formula, symmetry, theory, result
La4Ir3Ge, #25, r2SCAN meta-GGA, mean atomic volume 25 Å³/atom
Ti4VGe3, #140, r2SCAN meta-GGA, incompressibility 145 GPa
Ti3Al3C(311) slab, #227, r2SCAN meta-GGA, surface energy per unit area 1.9 J m⁻²
In2Ga(321) slab, #140, r²SCAN+rVV10, surface energy per unit area 0.6 J m⁻²